Calculated properties

When Nb2CN [Imm2] (-1.5% (010) biaxial strain) is calculated with PBE, the density of electronic states g(E) within roughly 0.2 eV on either side of the Fermi level is 0.501 states/eV per atom, the mean magnitude of the group velocity on the Fermi surface is 3.489 10⁵ m/s, the strain energy is 11.16 meV/atom and the direction-averaged in-plane stress σip (positive for tension) is -10.71 GPa. When rock-salt TiN [Fm-3m] (-0.75% biaxial strain in the (001) plane) is calculated with PBEsol, the density of electronic states g(E) within roughly 0.2 eV on either side of the Fermi level is 0.399 states/eV per atom, the mean magnitude of the group velocity on the Fermi surface is 7.350 10⁵ m/s, the strain energy is 2.273 meV/atom and the direction-averaged in-plane stress σip (positive for tension) is -5.435 GPa.